{"compound": "orthorhombic SrNi2Si3", "space_group": "Cmcm", "method": "r2SCAN", "elastic constant (C11) [GPa]": 227, "elastic constant (C12) [GPa]": 72.7, "elastic constant (C13) [GPa]": 59.8, "elastic constant (C22) [GPa]": 217, "elastic constant (C23) [GPa]": 88.1, "elastic constant (C33) [GPa]": 222}
{"compound": "Ni5SiTe2", "space_group": "I4/mmm", "method": "r²SCAN+rVV10", "elastic constant (C11) [GPa]": 151, "elastic constant (C12) [GPa]": 8.7, "elastic constant (C13) [GPa]": 33.3, "elastic constant (C33) [GPa]": 58.5, "elastic constant (C44) [GPa]": 36.2, "elastic constant (C66) [GPa]": 46.4}
{"compound": "hexagonal Y3PdAl5", "space_group": "P-62m", "method": "r2SCAN", "elastic constant (C11) [GPa]": 160, "elastic constant (C12) [GPa]": 47.3, "elastic constant (C13) [GPa]": 57.1, "elastic constant (C33) [GPa]": 156, "elastic constant (C44) [GPa]": 86.3}
{"compound": "orthorhombic Y4Al3Sn", "space_group": "Pmm2", "method": "r2SCAN", "elastic constant (C44) [GPa]": 35.5, "elastic constant (C55) [GPa]": 36.0, "elastic constant (C66) [GPa]": 72.9}
{"compound": "orthorhombic BaSrAg3", "space_group": "Cmcm", "method": "r2SCAN", "elastic constant (C11) [GPa]": 41.5, "elastic constant (C12) [GPa]": 22.8, "elastic constant (C13) [GPa]": 24.0, "elastic constant (C22) [GPa]": 54.0, "elastic constant (C23) [GPa]": 30.0, "elastic constant (C33) [GPa]": 58.0}
{"compound": "Ag2CdSiS4", "space_group": "I-42m", "method": "r2SCAN", "elastic constant (C11) [GPa]": 79.8, "elastic constant (C12) [GPa]": 57.8, "elastic constant (C13) [GPa]": 54.9, "elastic constant (C33) [GPa]": 80.2, "elastic constant (C44) [GPa]": 19.6, "elastic constant (C66) [GPa]": 25.3}
{"compound": "Cr(C3H6O)2(SCN)2", "space_group": "P-1", "method": "r²SCAN+rVV10", "elastic constant (C24) [GPa]": -3.7, "elastic constant (C25) [GPa]": -0.5, "elastic constant (C26) [GPa]": 0.2, "elastic constant (C34) [GPa]": -3.5, "elastic constant (C35) [GPa]": 1.6, "elastic constant (C36) [GPa]": -0.3}
{"compound": "monoclinic Ca3Si2N2", "space_group": "P2_1/m", "method": "r2SCAN", "elastic constant (C44) [GPa]": 39.1, "elastic constant (C55) [GPa]": 42.9, "elastic constant (C66) [GPa]": 28.4, "elastic constant (C15) [GPa]": -3.7, "elastic constant (C25) [GPa]": -1.3, "elastic constant (C35) [GPa]": -3.1}
{"compound": "hexagonal CaPt2", "space_group": "P6_3/mmc", "method": "r2SCAN", "elastic constant (C11) [GPa]": 246, "elastic constant (C12) [GPa]": 114, "elastic constant (C13) [GPa]": 87.6, "elastic constant (C33) [GPa]": 241, "elastic constant (C44) [GPa]": 34.2}
{"compound": "monoclinic Zr3Ga3Al", "space_group": "C2/m", "method": "r2SCAN", "elastic constant (C11) [GPa]": 243, "elastic constant (C12) [GPa]": 76.3, "elastic constant (C13) [GPa]": 50.7, "elastic constant (C22) [GPa]": 187, "elastic constant (C23) [GPa]": 96.1, "elastic constant (C33) [GPa]": 208}
{"compound": "triclinic lead caproate (C12H22O4Pb)", "space_group": "P-1", "method": "r²SCAN+rVV10", "elastic constant (C11) [GPa]": 16.3, "elastic constant (C12) [GPa]": 9.7, "elastic constant (C13) [GPa]": 8.4, "elastic constant (C22) [GPa]": 26.6, "elastic constant (C23) [GPa]": 5.9, "elastic constant (C33) [GPa]": 41.5}
{"compound": "La2Pd6Ge", "space_group": "C2/m", "method": "r2SCAN", "elastic constant (C46) [GPa]": -4.4}